DFT results

Within HSE06, the (11-20) surface of Be2HgZnTe4 (beryllium mercury zinc telluride) [P3m1] (10.4 Å thick film) is found to have an average nearest-neighbor distance of 2.510 Å, a distance between the top and bottom atomic planes of the slab of 9.713 Å and a minimum atomic pair distance r_min of 2.340 Å. Within HSE12, the (001) surface of gamma-CsPbI3 [Pnma] (8.8 Å film) is found to have a computed band gap of 3.64 eV. A nanosheet of ZrSnS2Se2 [Pmn21] (N = 3 layers) was studied in LDA (remark: doubtful), where its ionization energy equals 6.41 eV. Within r2SCAN+SOC, Tl incorporated on the In sublattice (TlIn) (site 1 of 2) in HfTiNi2Cu2In2 [P-4m2] (1-in-8 replacement) is found to have a density of states N(E) averaged over approximately E_F ± 0.4 eV of 0.452 states/eV per atom. The (010) surface of HfMoN2 (hafnium molybdenum nitride) [Pnma] (4.5 Å thick film) was studied in rev-vdW-DF2, where its vacuum work function equals 4.01 eV. The (10-11) surface of Pd-Cu-Sn compound PdCu2Sn4 [R-3m] (11.0 Å thick film) was studied in rMS-RPBEl, where its density of states N(E) averaged over approximately E_F ± 0.2 eV equals 0.404 states/eV per atom. Within SevenNet-0 (machine-learned potential), Mg3CuS2Te2 [C2] is found to have a modulus of rigidity (Hill average) of 11.17 GPa, a Hill-averaged Young's modulus of 30.97 GPa, a highest Γ-point phonon frequency of the simulation cell of 321.9 1/cm, an enthalpy of mixing ΔH_mix from the I-42d end members Cu2STe and Mg2STe of 31.11 meV/atom, a Poisson's ratio (Voigt–Reuss–Hill average) of 0.387 and a longitudinal sound velocity v_l (polycrystalline) of 4.103 km/s. Au substituting for Rh in RhCo3 [Pm-3m] (1 in 8) was studied in PBEsol, where its density of states N(E) averaged over approximately E_F ± 0.4 eV equals 1.337 states/eV per atom, its spin polarization near E_F equals -37.77 % and its maximum spin magnetic moment on a single atom equals 1.735 μB. Within r2SCAN, a neutral Pt vacancy (next to 3 Pt) in La2Pt3Sn [P63/mmc] (36-atom cell) is found to have a density of states N(E) averaged over approximately E_F ± 0.4 eV of 0.604 states/eV per atom. A neutral missing Na atom (VNa) in NaMnO4 (sodium manganese oxide) [P21/c] (24-atom supercell, referenced to the pure elements) was studied in rSCAN (remark: doubtful: it includes the strain energy of another functional's geometry), where its formation energy E_f equals 5.86 eV. the Ag2GaBS4 (100) surface [I-4] (8.2 Å thick film) was studied in r2SCAN+rVV10, where its surface energy per unit area equals 0.82 J/m^2. Within MVS, the (100) surface of Y-Cu-Zn compound YCu2Zn [Pnma] (3.4 Å thick film) (remark: doubtful) is found to have a density of states N(E) averaged over approximately E_F ± 0.2 eV of 0.608 states/eV per atom. The (100) surface of InAlO3 (indium aluminum oxide) [Pnma] (10.5 Å thick film) was studied in PBEsol, where its surface energy per unit area equals 1.51 J/m^2. A neutral missing Ca atom (VCa) in Ca2ZnNSb [P4/mmm] (30-atom supercell, referenced to the pure elements) was studied in PBEsol, where its formation energy E_f equals 3.31 eV. Within r2SCAN, a neutral missing O atom (VO) in PuO (plutonium oxide) [R-3m] (in the plutonium-rich limit, using a cell of 28 atoms) is found to have a formation energy E_f of 0.47 eV. Within OFR2, the (100) surface of CoNi4Si10 (cobalt nickel silicide) [I4/m] (8.5 Å thick film) (remark: doubtful: it includes the strain energy of another functional's geometry) is found to have a surface energy per unit area of 1.76 J/m^2.